When Mn2GaC MAX phase [P63/mmc] is calculated with r2SCAN, the n(C 2p) per atom summed over filled states is 3.4 and the band center ε_2p − E<sub>F</sub> of occupied C states is -5.38 eV.
We ran r²SCAN+rVV10 on C22H34MnN6O12 [P-1] and found that its n(N 2p) per atom summed over filled states is 3.4, its VBM-referenced center of mass of the occupied N 2p partial DOS is -6.45 eV, its n(H 1s) per atom summed over filled states is 0.5, its VBM-referenced center of mass of the occupied H 1s partial DOS is -7.81 eV, its n(Mn 3d) per atom summed over filled states is 5.2 and its VBM-referenced center of mass of the occupied Mn 3d partial DOS is -1.92 eV.
We ran r2SCAN on Y7GeS5 [Cmcm] and found that its n(Y 4d) per atom summed over filled states is 2.1, its n(Ge 4s) per atom summed over filled states is 1.4, its band center ε_4s − E<sub>F</sub> of occupied Ge states is -8.46 eV, its n(Ge 4p) per atom summed over filled states is 3.2, its band center ε_4p − E<sub>F</sub> of occupied Ge states is -2.24 eV and its n(S 3p) per atom summed over filled states is 4.6.
We ran r2SCAN on AcPt<sub>2</sub>Si<sub>2</sub> [P4/nmm] and found that its n(Ac 6d) per atom summed over filled states is 2.4, its band center ε_6d − E<sub>F</sub> of occupied Ac states is -3.45 eV, its n(Ac 5f) per atom summed over filled states is 0.5, its band center ε_5f − E<sub>F</sub> of occupied Ac states is -3.76 eV, its n(Pt 5d) per atom summed over filled states is 8.9 and its band center ε_5d − E<sub>F</sub> of occupied Pt states is -4.10 eV.